Computed values

Cd2HgZnS4 [Amm2] / HSE06 (remark: doubtful: it includes the strain energy of another functional's geometry) / Cd₃ZnS₄–Hg₃ZnS₄ mixing energy (Amm2 endmembers as reference) 0.850 meV atom⁻¹
H₂MnO₂, neutral vacancy on the manganese sublattice (V_Mn) in a sheet, supercell of 35 atoms / RPBE (remark: not the ground state) / ionization potential 3.15 eV
monoclinic Hf₂TiS₆ [C2/m, No. 12], atomically thin sheet, 2-layer stack / r2SCAN+D3(BJ) / theoretical minimum direct band gap 0.884 eV
monoclinic AlBN₂(010) surface [Cm, No. 8], 4.0 Å thick film / r2SCAN / CBM depth below vacuum 3.45 eV